formula & symmetry & method & result \\
\hline
TaSe$_2$ & P4$_2$/mnm & DFT-PBEsol & enthalpy of formation -0.60 eV per atom \\
GaAl$_3$S$_4$F$_4$ & P3m1 & HSE06+D3 & C$_{13}$ 10.08 GPa; C$_{33}$ 19.29 GPa; C$_{44}$ 8.18 GPa; Poisson's ratio (Hill) 0.245 \\
MgZnSnAl2 & I4mm & DFT-HSE06 & calculated bandgap energy 0.00 eV \\
CoNb$_8$ & I4/mmm & DFT-PBEsol & volume per atom 16.6 Å³/atom \\